According to DD-PBE0 on HSE06 geometries, Hf on Al's site next to Li on Al's site in wurtzite AlN in P63mc (charge +1, spin 1, about Cs symmetry, nucleus: Al with 4 N at 1.87 to 1.89 Å, 1.89 Å from the atom with the most spin, mean of 2 alike, the lower in isotropic coupling's size of 2 such) has an e²qQ/h of ²⁷Al of 3.89 MHz and a spin-up minus spin-down electron count in the atom's Voronoi cell of -0.002 electrons.
At the DFT-HSE06 level, a Mg–Hf defect pair (MgAl–HfAl) in α-aluminium oxide (charge +1, spin 1/2, about C1 symmetry, nucleus: Al with 6 O at 1.85 to 1.95 Å, 3.28 Å from the atom with the most spin) (remark: the sign means little, as η is near 1) shows an e²qQ/h of ²⁷Al of 1.99 MHz and an asymmetry parameter η of 0.94.
At the DFT-HSE06 level, a Be–Al defect pair (BeB–AlB) in hexagonal boron nitride (at the measured lattice, charge +1, spin 1, about C1 symmetry, nucleus: Al with 4 N at 1.77 to 2.01 Å, part of the defect, 1.79 Å from the atom with the most spin) shows an e²qQ/h of ²⁷Al of 8.84 MHz, an asymmetry parameter η of 0.87, a spin-up minus spin-down electron count in the atom's Voronoi cell of 0.004 electrons, a Ns↑ − Ns↓ in the atom's PAW sphere of -0.005 electrons, a PAW-sphere p spin population of the atom of -0.002 electrons and an integrated d spin density inside the atomic PAW sphere of 0.012 electrons.
According to r2SCAN on HSE06 geometries, a Ta–Al defect pair (TaHf–AlHf) in monoclinic hafnium dioxide in P21/c, monoclinic (charge +1, spin 1/2, about C1 symmetry, nucleus: Al with 6 O at 1.84 to 2.10 Å, part of the defect, 2.08 Å from the atom with the most spin) (remark: a lower, rearranged state exists; the sign means little, as η is near 1) has an e²qQ/h of ²⁷Al of -5.63 MHz.
According to PBEsol on HSE06 geometries, an Al–Al defect pair (AlZr–AlZr) in monoclinic zirconium oxide in P21/c, monoclinic (charge -1, spin 1/2, about C1 symmetry, nucleus: Al with 4 O at 1.84 to 1.88 Å, part of the defect, 2.65 Å from the atom with the most spin) (remark: this charge is never the stable one) has an e²qQ/h of ²⁷Al of 9.89 MHz and a spin-up minus spin-down electron count in the atom's Voronoi cell of -0.004 electrons.
At the PBEsol on HSE06 geometries level, Al on Hf's site next to Si on Hf's site in HfZrO4 in Pc (polar orthorhombic phase, Hf and Zr in alternate (001) planes, charge 0, spin 1/2, about C1 symmetry, nucleus: Al with 6 O at 1.83 to 2.08 Å, part of the defect, 1.83 Å from the atom with the most spin) (remark: a lower, rearranged state exists) shows an e²qQ/h of ²⁷Al of -7.96 MHz and a spin-up minus spin-down electron count in the atom's Voronoi cell of -0.006 electrons.